{"formula": "amorphous InGaZnO4", "case": "H atom (neighbours Ga at 1.65 Å (which has 4 O), In at 2.09 Å (5 O); nearest O at 2.52 and 2.52 Å) at an O vacancy holding one H (charge -1; as H on metal; the missing O was bonded to 3 In and 1 Ga; nearest metals Ga at 2.0 Å, Ga at 2.2 Å, In at 2.3 Å, In at 2.3 Å and In at 2.9 Å)", "xc": "LAK on r²SCAN geometries", "remark": "such values missed their lab check, which had only other elements; a learned potential made the glass; metals trap two of the electrons, and in HSE06 such forms are almost never as stable as charge +1; includes a lasting rearrangement of the glass", "²H NMR quadrupolar coupling parameter C_Q [MHz]": 0.075, "η (EFG)": 0.09}
{"formula": "amorphous SiO2 with 4.1 OH/nm²", "case": "full inhibitor layer of imidazole (bound by imidazole → imidazole*), 1.45 nm² supercell, coverage of 4.8 molecules/nm²", "xc": "optB88-vdW//r²SCAN+rVV10", "remark": "r2SCAN+rVV10 missed its lab check on layers' densities and losses; one patch of a glass that a learned potential made; the slab has a lower form; this layer may not form", "average reaction energy per molecule [eV]": -1.08, "ΔE for re-adding the most weakly bound molecule to the layer [eV]": -0.90}